At the PBE+D3 level, monoclinic Li2SnGeN2O2 [Pc] (remark: doubtful: it includes the strain energy of another functional's geometry) shows a ΔE_mix vs. Pca21 LiSnNO and Pca21 LiGeNO of 9.767 meV atom⁻¹.